1. ordered Mg$_{0.5}$Zn$_{0.5}$Te in No. 115, Zn$_\text{Te}$ center: r2SCAN+rVV10 with HSE06 band edges PL FWHM (300 K, electron capture, initial charge +1) 0.37 eV
2. wurtzite magnesium telluride, Sb$_\text{Te}$ center: r2SCAN+rVV10 with HSE06 band edges PL FWHM (300 K, electron capture, initial charge 0) 0.35 eV
3. strontium titanium trioxide in No. 167, Ti$_\text{Sr}$ center: r2SCAN with HSE06 band edges (remark: further charges may be stable; By its imaginary polar vibration the perfect crystal would distort at 0 K, and these numbers are for the undistorted form) emission linewidth at 300 K for hole capture by the +1 charge state 0.60 eV
4. chalcopyrite BeSiAs$_2$ in No. 122, As$_\text{i}$ center: r2SCAN with HSE06 band edges (remark: further charges may be stable) emission linewidth at 300 K for hole capture by the -1 charge state 0.24 eV
5. anticotunnite dilithium oxide, S$_\text{O}$ center: r2SCAN with HSE06 band edges (remark: further charges may be stable) PL FWHM (300 K, electron capture, initial charge +1) 0.75 eV
6. TaGaSrO$_5$ in No. 15, N$_\text{O}$ center, on the 8f position with (x, y, z) = (0.1, 0.2, 0.6): r2SCAN with HSE06 band edges PL FWHM (300 K, electron capture, initial charge 0) 0.73 eV
7. CuYOSe in No. 129, Y$_\text{Cu}$ center: r2SCAN with HSE06 band edges emission linewidth at 300 K for hole capture by the +1 charge state 0.37 eV
8. trigonal yttrium oxide fluoride, Mo$_\text{i}$ center: HSE06 (remark: further charges may be stable) emission linewidth at 300 K for hole capture by the +1 charge state 0.67 eV